Computed values

When LiCu2O3 [I-4m2] is calculated with r²SCAN, the net magnetic moment μ is 0.00 μB/atom.